DFT results

M11 predicts that LaClAt2 (space group R3m) has a theoretical band gap of 7.49 eV. MACE-MPA-0 (machine-learned potential) predicts that Mg5AgIn (space group P4/mmm) has a lowest optical phonon at the zone centre (negative if imaginary) of 76.15 cm⁻¹. LDA predicts that Mn2AlSi (space group I4/mmm) (no spin) (remark: doubtful: it includes the strain energy of another functional's geometry) has an energy relative to the ferromagnetic start of -100.7 meV per Mn atom. LAK predicts that HfRuRhIn (space group F-43m) (remark: doubtful) has a density of states within about 0.4 eV of the Fermi level of 0.165 states/eV per atom. HSE06 gives PbCdSTe (space group R3m) (-3% biaxial strain in the (0001) plane) a theoretical smallest direct gap of 1.118 eV, an energy relative to the unstrained cell of 14.46 meV/atom and a mean in-plane stress, positive in tension of -2.902 GPa. MACE-MPA-0 (machine-learned potential) predicts that AgAuSnO2 (space group C2/c) (on the lattice of AgAuPbO2) has a bulk modulus of 25 GPa. PBEsol+DMFT gives MnPd2Ga (space group Fm-3m) a largest lasting moment of a d shell in the paramagnet of 3.939 μB and a largest instantaneous moment of a d shell of 4.028 μB. PET-OMat-S+D3(BJ) (machine-learned potential) gives Pb4H6Cl10Si4 (space group P-1) (remark: without LO-TO splitting) a highest zone-center phonon frequency of 1713 cm⁻¹.